Calculated properties

1. Mo((CH3)3CN)(N(CH3)2)* → Mo(N(CH3)2)* + (CH3)3CN* on the Mo(321) surface: rev-vdW-DF2 dTS(Mo-N), breaking bond 2.60 Å, absolute value of the transition-state imaginary frequency, frozen slab 97 cm^-1, net QTAIM charge on the adsorbate in the transition state -1.05 e, zero-point vibrational energy correction to the forward reaction barrier 0.00 eV
2. reaction Mo(N(CH3)2)(NH)* + H* → Mo(NH)* + HN(CH3)2* on Mo/N-terminated β-Mo2N(001): rev-vdW-DF2 (remark: the saddle is only one stage's, and another may be higher; a much lower path may exist; DFT didn't follow the whole path) dTS(Mo-N), breaking bond 2.05 Å, transition-state N–H distance for the bond being formed 1.62 Å, absolute value of the transition-state imaginary frequency, frozen slab 193 cm^-1, net QTAIM charge on the adsorbate in the transition state -0.13 e, zero-point vibrational energy correction to the forward reaction barrier 0.05 eV